DFT results

Formula; Symmetry; Case; Theory; Remark; Spin density integrated over the atom's Voronoi cell [electrons]
diamond cubic Si; Fd-3m; interstitial Mg, charge +1, spin 1/2, about Td symmetry, nucleus: Si with 4 Si at 2.35 to 2.36 Å, 7.09 Å from the atom with the most spin, mean of 12 alike; DD-PBE0 on HSE06 geometries; "probably depends on the cell's size; sensitive to the k-mesh"; 0.005
HfO2; Pca21; strontium-yttrium pair (Sr_Hf–Y_Hf), charge 0, spin 1/2, about C1 symmetry, nucleus: Y with 8 O at 2.10 to 2.53 Å, part of the defect, 4.34 Å from the atom with the most spin; DD-PBE0 on HSE06 geometries; "a lower, rearranged state exists; the electron may be partly the host's own"; 0.001